Calculated properties

a Cu3Ni(2 1 1) slab (No. 221) (non-spin-polarized) was studied in r2SCAN meta-GGA, where its work function equals 4.66 eV.
The (210) surface of Sc2TcAl (Fm-3m) was studied in r2SCAN meta-GGA, where its work function equals 3.50 eV.
Within r2SCAN meta-GGA, the (112) surface of BaPd4Sb4 (Cmcm) is found to have a work function of 3.99 eV.
a Hf2Ni(1 0 0) slab (No. 140) (non-spin-polarized) was studied in r2SCAN meta-GGA, where its work function equals 3.82 eV.
Within r2SCAN meta-GGA, an Al4B16Mg3Sc(10-12) slab (No. 191) is found to have a work function of 4.23 eV.
Within r2SCAN meta-GGA, a B4ErW(10-13) slab (No. 191) is found to have a work function of 3.35 eV.
a B2MnMo2(2 1 1) slab (No. 127) was studied in r2SCAN meta-GGA, where its work function equals 4.39 eV.
a CaS4Sn2(1 1 1) slab (No. 65) was studied in r2SCAN+rVV10, where its work function equals 5.04 eV.
Within r2SCAN meta-GGA, a Ru4Si3Ti(1 0 2) slab (No. 141) is found to have a work function of 4.76 eV.
a B4ScTi(1 1 1) slab (No. 47) was studied in r2SCAN meta-GGA, where its work function equals 4.08 eV.
Within r2SCAN meta-GGA, a Ho2Pt(0 1 0) slab (No. 62) is found to have a work function of 3.20 eV.
a MoW3(2 2 1) slab (No. 223) was studied in r2SCAN meta-GGA, where its work function equals 4.33 eV.
The (10-12) surface of CaLaGa4 (P6/mmm) was studied in r2SCAN+rVV10, where its work function equals 3.86 eV.
Within DFT (PBEsol), a ReW(2 1 1) slab (No. 129) is found to have a work function of 4.45 eV.
a C3Mo2Sc2(1 0 1) slab (No. 12) was studied in r2SCAN meta-GGA, where its work function equals 3.80 eV.
a B4MoTc(1 0 1) slab (No. 59) was studied in r2SCAN meta-GGA, where its work function equals 4.35 eV.